Simulation summary

Calculations on V_Ga–Ti_Ga in beta-gallium sesquioxide (C2/m, monoclinic) (charge +1, spin 1/2, on the Ga site with 4 O at a mean 1.84 Å and the Ga site with 4 O at a mean 1.84 Å, about C2 symmetry, nucleus: Ga with 6 O at 1.92 to 2.10 Å, 1.99 Å from the atom with the most spin, mean of 4 alike) with HSE06 hybrid DFT (remark: the ground state is unsure; may be spin-contaminated; the isotropic part lacks core polarization) yield a ⁶⁹Ga isotropic hyperfine coupling of -81.6 MHz and an anisotropic part (A∥ − a_iso)/2 of the ⁶⁹Ga hyperfine interaction of -0.72 MHz.
With r²SCAN on HSE06 geometries, we obtain for Sc_Ga–Fe_Ga in hexagonal gallium mononitride (charge +1, spin 2, about C1 symmetry, nucleus: Ga with 4 N at 1.93 to 2.00 Å, 3.18 Å from the atom with the most spin) (remark: the isotropic part lacks core polarization; in a test radical the isotropic part was over 25% off the all-electron value) a ⁶⁹Ga isotropic hyperfine coupling of 17.7 MHz and an anisotropic part (A∥ − a_iso)/2 of the ⁶⁹Ga hyperfine interaction of 1.68 MHz.